LDA gives silicon-substituted tetragonal ZrO₂ (P42/nmc) with a cation doping level of 12.5% and sequential dopant filling of adjacent cation layers parallel to (100) of the ferroelectric phase (stress-free, Zr28Si4O64 cell) (remark: not checked against measurements; the tetragonal cell is distorted, and is tetragonal only on average) a mean optical permittivity of 5.27.
HSE06-D3(BJ)//r²SCAN+rVV10 gives the reaction Sn (adatom) + Al (top layer) → Sn (top layer) + Al (adatom) (an adatom's exchange into the top layer) on bare AlAs(110) (1.36 nm² cell) (remark: not checked against measurements; a structure isn't fully relaxed) an activation barrier of 1.61 eV and a reverse barrier of 1.00 eV.
PBEsol gives O in place of N in the a-Ta₂O₅ stack between TiN(001) electrodes (in the electrode's outer plane at interface 1, at a site bonded to 1 Ta + 5 Ti, 8.6×10¹³ per cm²) (remark: one site in one model) a Bader charge of the O atom of -1.38 e.
HSE06 gives the Scᵢ defect in c-silicon (charge +2, spin 1/2, about C3v symmetry, nucleus: Si with 4 Si at 2.35 to 2.36 Å, 4.55 Å from the atom with the most spin, mean of 3 alike) a net spin on the atom (in its Voronoi cell) of 0.005 electrons, a net s spin on the atom (in its PAW sphere) of 0.001 electrons and a net p spin on the atom (in its PAW sphere) of 0.001 electrons.
r²SCAN ΔSCF predicts that a Ga atom (with a share of the trapped electrons; neighbours O at 1.92, 1.97 and 1.98 Å; nearest metal Ga at 2.60 Å; 2.16 Å from the defect) at an O vacancy holding one H (charge -1; as H on metal; the missing O was bonded to 1 In, 1 Ga and 1 Zn; nearest metals Zn at 2.0 Å, In at 2.1 Å, Ga at 2.2 Å, Ga at 2.6 Å and Ga at 2.9 Å) in amorphous-phase InGaZnO₄ (remark: not checked against measurements; a learned potential made the glass; it may ionize in a larger cell; metals trap two of the electrons, and in HSE06 such forms are almost never as stable as charge +1; without the cell's charged background, about 0.2 eV higher per unit of positive charge) has a core-level Ga 2p binding-energy shift (relative to its element's mean in the defect-free film) of -0.69 eV.
transition-state theory on ωB97M-V//r²SCAN+rVV10 predicts that the reaction O-H* + Ti(OiPr)4 → O-Ti(OiPr)3* + iPrOH (first ligand exchange) on hydroxylated monoclinic HfO₂(1̄11) with 2.3 terminal and 2.3 bridging OH/nm² (1.31 nm² cell) (remark: r2SCAN+rVV10 missed its lab check on barriers) has a log10 of the rate constant of crossing the barrier in s⁻¹ (from the adsorbed state, 100 °C) of 3.1, a log10 of the rate constant of crossing the barrier in s⁻¹ (from the adsorbed state, 200 °C) of 5.2, a log10 of the rate constant of crossing the barrier in s⁻¹ (from the adsorbed state, 300 °C) of 6.5 and a log10 of the rate constant of crossing the barrier in s⁻¹ (from the adsorbed state, 400 °C) of 7.5.
RPBE//rev-vdW-DF2 predicts that Ru(0001) with adsorbed cyclo-CH(CH₂CH₃)CH₂CH₂CH₂CH₂ (remark: the same calculation in rev-vdW-DF2 missed its lab check) has an adsorption energy (negative if bound) of 0.50 eV and a formation energy (against CH4(g) and H2(g)) of 6.17 eV.
LAK gives 1T-Nb₂CS₂ (r2SCAN structure) (remark: without dispersion, so weakly bound layers or chains may lie too far apart) a mean Fermi velocity of 5.96 ×10⁵ m/s.